DFT results

Calculations on FeVNb in No. 74 with r2SCAN meta-GGA yield a lattice constant a of 4.897 Å, a lattice constant b of 5.061 Å, a lattice constant c of 6.652 Å, a density of 8.044 g/cm³, a mean distance to the nearest neighbour of 2.541 Å and a shortest distance from Nb to its first shell of neighbours of 2.778 Å. Calculations on PtPdNi4 in F-43m with r2SCAN meta-GGA yield a lattice constant a of 6.621 Å, a density of 12.27 g/cm³, a mean distance to the nearest neighbour of 2.473 Å and a mean distance from Ni to its 6 nearest neighbours of 2.341 Å. With r2SCAN+rVV10, we obtain for 2H-MoTe2 in P63/mmc (-0.5% uniaxial strain along [1-100]) a lattice constant a of 3.530 Å, a lattice constant c of 14.20 Å, a density of 7.590 g/cm³, a mean distance to the nearest neighbour of 2.717 Å, a shortest distance from Te to its first shell of neighbours of 2.717 Å and a longest distance from Te to its first shell of neighbours of 2.721 Å. Measurements on unstrained MoTe2 (P63/mmc) find a density of 7.7 g/cm³. Measurements on unstrained MoTe2 (trigonal prismatic coordination, P63/mmc) find a = 3.517 Å. Calculations on 2H-tungsten telluride (under uniaxial strain of -1.6% in the [0001] direction) with r2SCAN+rVV10 yield a lattice constant a of 3.543 Å, a lattice constant c of 13.99 Å, a density of 9.587 g/cm³, a mean distance to the nearest neighbour of 2.722 Å, a shortest distance from Te to its first shell of neighbours of 2.722 Å and a longest distance from Te to its first shell of neighbours of 2.722 Å. Experimentally, unstrained WTe2 (orthorhombic, Pmn21) has a density of 9.51 g/cm³. With r2SCAN meta-GGA, we obtain for AuPtRhSc in No. 47 a lattice constant a of 3.894 Å, a lattice constant b of 4.032 Å, a lattice constant c of 4.068 Å, a density of 14.04 g/cm³ and a mean distance to the nearest neighbour of 2.803 Å. Calculations on AlWNb in No. 74 with r2SCAN meta-GGA yield a lattice constant a of 5.171 Å, a lattice constant b of 5.170 Å, a lattice constant c of 7.423 Å, a density of 10.17 g/cm³, a mean distance to the nearest neighbour of 2.733 Å and a mean distance from W to its 6 nearest neighbours of 2.598 Å. With rVV10, we obtain for PbFBr in No. 11 (remark: doubtful) a lattice constant a of 6.147 Å. Calculations on Sr3Al2As4 in C2/c (+1.5% biaxial strain in the (100) plane) with r2SCAN meta-GGA yield a lattice constant a of 13.41 Å, a lattice constant b of 10.63 Å, a lattice constant c of 6.955 Å, a density of 4.130 g/cm³, a mean distance to the nearest neighbour of 2.694 Å and a shortest distance from As to its first shell of neighbours of 2.479 Å. Measurements on unstrained Sr3Al2As4 (monoclinic, C2/c) find a density of 4.259 g/cm³ (200 K, from X-ray cell). With r2SCAN meta-GGA, we obtain for TiCs2Br5I in No. 107 ((110)-plane biaxial strain: -1%) a lattice constant a of 7.811 Å, a lattice constant c of 10.79 Å, a density of 4.240 g/cm³, a mean distance to the nearest neighbour of 2.843 Å, a shortest distance from Cs to its first shell of neighbours of 3.848 Å and a longest distance from Cs to its first shell of neighbours of 3.908 Å. Calculations on Ca3SrS4 in No. 65 with r2SCAN meta-GGA yield a lattice constant a of 8.197 Å, a lattice constant b of 11.59 Å, a lattice constant c of 4.097 Å, a density of 2.868 g/cm³ and a mean distance to the nearest neighbour of 2.872 Å. Calculations on D022 VNi3 in I4/mmm (+1.6% uniaxial strain along [001]) with r2SCAN meta-GGA yield a lattice constant a of 3.471 Å, a lattice constant c of 7.244 Å, a density of 8.639 g/cm³, a mean distance to the nearest neighbour of 2.454 Å, a shortest distance from Ni to its first shell of neighbours of 2.454 Å and a longest distance from Ni to its first shell of neighbours of 2.508 Å. When unstrained VNi3 (D0_22, I4/mmm) is measured, a = 3.54, c = 7.22 Å. Calculations on ZrHfS2Se2 in No. 8 (under uniaxial strain of +3% in the [010] direction) with HSE06+D3 yield a lattice constant a of 13.78 Å, a lattice constant b of 3.809 Å, a lattice constant c of 6.361 Å, a density of 5.481 g/cm³, a mean distance to the nearest neighbour of 2.578 Å and a shortest distance from S to its first shell of neighbours of 2.522 Å. With r2SCAN meta-GGA, we obtain for GaRe5 in No. 65 ((100)-plane biaxial strain: -3%) a lattice constant a of 4.120 Å, a lattice constant b of 10.70 Å, a lattice constant c of 3.886 Å, a density of 19.40 g/cm³, a mean distance to the nearest neighbour of 2.627 Å and a shortest distance from Re to its first shell of neighbours of 2.616 Å. With r2SCAN meta-GGA, we obtain for Be4SeTe3 in No. 115 (pressure: 6 GPa) a lattice constant a of 3.823 Å, a lattice constant c of 10.75 Å, a density of 5.261 g/cm³, a mean distance to the nearest neighbour of 2.321 Å, a shortest distance from Te to its first shell of neighbours of 2.366 Å and a longest distance from Te to its first shell of neighbours of 2.373 Å. With r2SCAN meta-GGA, we obtain for Co2NiSiGe in No. 187 (pressure: 6 GPa) a lattice constant a of 3.721 Å, a lattice constant c of 4.869 Å, a density of 7.887 g/cm³, a mean distance to the nearest neighbour of 2.308 Å, a shortest distance from Ge to its first shell of neighbours of 2.435 Å and a longest distance from Ge to its first shell of neighbours of 2.462 Å. Calculations on SnPtS3Se in C2/m with r2SCAN meta-GGA yield a lattice constant a of 12.51 Å, a lattice constant b of 7.275 Å, a lattice constant c of 7.358 Å, a density of 5.884 g/cm³, a mean distance to the nearest neighbour of 2.448 Å and a β of the conventional cell of 124.5 °.